Simulation summary

Task: estimate the r²SCAN result for an O atom (neighbours Ga at 1.82 Å (which has 3 O), Ga at 1.89 Å (4 O), Zn at 2.18 Å (4 O); 2.22 Å from the defect) at an O vacancy holding one H (charge 0; as H on metal; the missing O was bonded to 1 In, 1 Ga and 1 Zn; nearest metals Zn at 1.7 Å, In at 2.0 Å, Ga at 2.4 Å, Ga at 3.4 Å and Ga at 3.6 Å) in InGaZnO₄ (amorphous, quench rate = 3 K/ps) (remark: a learned potential made the glass; this form is never the stable one in HSE06).
Answer: s-channel spin population in the atom's projector augmented-wave sphere 0.004 electrons and on-site p spin magnetisation within the PAW radius 0.078 electrons

Q: What does r2SCAN ΔSCF on r2SCAN+rVV10 geometries give for a surface O atom (bonded to Si, and to Hf of the adsorbate; 0.4 Å below the adsorbate-free surface's top heavy atom) beside the adsorbed product of the step O-Hf(C5H5)(NMe2)2* + iPrOH → O-Hf(C5H5)(NMe2)(OiPr)* + HNMe2 (earlier: HfCp(NMe2)3 binds at O-H and loses NMe2 as HNMe2) on α-cristobalite SiO2(101) with 4.9 single silanols per nm² (coverage 0.61 per nm²) (remark: its lab check passed, but had no case like this; the product may have lower forms)?
A: The O 1s core-electron binding energy (CEBE) from the adsorbate-free substrate's vacuum level on a scale anchored to one measured line is 536.50 eV, the O 1s relative binding energy (substrate line set to zero) is -1.47 eV, the initial-state term of ΔE_B(O 1s) relative to the substrate line is -0.77 eV and the O 1s core-level shift from the substrate line (final-state part only) is -0.70 eV.